First-principles data

- YMoO3 (Pnma): r²SCAN+DMFT on the frontier bands at 600 K, paramagnetic PM-phase gap of the frontier-band model within DMFT 2.3 eV, frontier-band DMFT long-time local moment 2.9 Bohr magnetons
- C26H22O2N6S16 (P-1), (011) surface: r²SCAN+rVV10 E_surf 0.15 J m-2
- Zr2W3B3 (P-3m1): DFT (r2SCAN) calculated bandgap 0.00 eV
- Rb2TlGaO4 (I-4): DFT (r2SCAN) net magnetic moment μ 0.00 μB per atom